Task: estimate the RPBE on r²SCAN geometries result for the recoil ejection of SiCl from the surface of Si0.5Ge0.5(100)-2×1 passivated with one chlorine atom per dimer atom (kick 25° from the outward normal at a random open azimuth to the group SiCl as a whole, which has 3 Si-Ge bonds to the surface and whose Si lies 2.03 Å below the highest atom, 1.22 nm² cell at 0 K) (remark: not checked against measurements).
Answer: frozen-atom removal energy (to take neutral SiCl far away with every atom frozen) 4.58 eV

Q: What does HSE06 on r²SCAN geometries give for the recoil ejection of O from the surface of rearranged form of amorphous HfO2 with F (kick along the outward normal to the O atom, which has 2 O-Hf bonds to the surface and lies 2.49 Å below the highest atom, 1.19 nm² cell at 0 K) (remark: not checked against measurements; a learned potential made the glass)?
A: The frozen-atom removal energy (to take neutral O far away with every atom frozen) is 9.84 eV.

Q: What does PBEsol on r²SCAN geometries give for the recoil ejection of F from the surface of HF-modified Ge(100) (0.8 HF nm⁻² added to the bare p(2×2) buckled-dimer surface) (F knocked outward at 0° to the surface normal, no atom higher, 1 F-Ge bond to the substrate, 1.28 nm² supercell at 0 K) (remark: the same calculation in r2SCAN missed its lab check on differences between elements' cohesive energies)?
A: The frozen-atom removal energy (to take neutral F far away with every atom frozen) is 5.24 eV.

Task: estimate the HSE06 on r²SCAN geometries result for the recoil ejection of Si from the surface of amorphous SiO2 with 4.1 nm⁻² Si-CH3 (Si atom 5.60 Å below the topmost atom, with 4 Si-O bonds to the surface, recoil along the outward surface normal, 1.45 nm² cell, 0 K) (remark: not checked against measurements; a learned potential made the glass).
Answer: frozen-atom removal energy (to take neutral Si far away with every atom frozen) 21.21 eV